We ran binary-encounter-Bethe (BEB) theory on Hartree-Fock orbitals with an ωB97M-V threshold on gaseous Si(NEt2)2 (name: bis(diethylamido)silicon) (remark: not checked against measurements) and found that its total cross section for ionization by electron impact at 8 eV is 0.145 Å², its total cross section for ionization by electron impact at 10 eV is 0.832 Å², its total cross section for ionization by electron impact at 12 eV is 1.86 Å², its total cross section for ionization by electron impact at 15 eV is 4.13 Å², its total cross section for ionization by electron impact at 20 eV is 10.2 Å² and its total cross section for ionization by electron impact at 30 eV is 19.4 Å².
We ran binary-encounter-Bethe (BEB) theory on Hartree-Fock orbitals with an ωB97M-V threshold on gaseous Sn(NMe2)3 (name: tris(dimethylamido)tin) (remark: not checked against measurements) and found that its total cross section for ionization by electron impact at 8 eV is 0.196 Å², its total cross section for ionization by electron impact at 10 eV is 0.820 Å², its total cross section for ionization by electron impact at 12 eV is 1.91 Å², its total cross section for ionization by electron impact at 15 eV is 4.19 Å², its total cross section for ionization by electron impact at 20 eV is 9.83 Å² and its total cross section for ionization by electron impact at 30 eV is 18.4 Å².
We ran binary-encounter-Bethe (BEB) theory on Hartree-Fock orbitals with an ωB97M-V threshold on gaseous SiMeI2 (name: diiodo(methyl)silicon) (remark: not checked against measurements) and found that its total cross section for ionization by electron impact at 8 eV is 0.0359 Å², its total cross section for ionization by electron impact at 10 eV is 0.403 Å², its total cross section for ionization by electron impact at 12 eV is 1.81 Å², its total cross section for ionization by electron impact at 15 eV is 4.69 Å², its total cross section for ionization by electron impact at 20 eV is 8.82 Å² and its total cross section for ionization by electron impact at 30 eV is 13.6 Å².
We ran binary-encounter-Bethe (BEB) theory on Hartree-Fock orbitals with an ωB97M-V threshold on gaseous Cu(nacnac)(NH3) (name: ammine(N,N'-dimethyl-2,4-pentanediiminato)copper) (remark: not checked against measurements; Hartree-Fock's electronic state may differ from DFT's) and found that its total cross section for ionization by electron impact at 8 eV is 0.726 Å², its total cross section for ionization by electron impact at 10 eV is 1.53 Å², its total cross section for ionization by electron impact at 12 eV is 2.50 Å², its total cross section for ionization by electron impact at 15 eV is 4.53 Å², its total cross section for ionization by electron impact at 20 eV is 9.65 Å² and its total cross section for ionization by electron impact at 30 eV is 17.8 Å².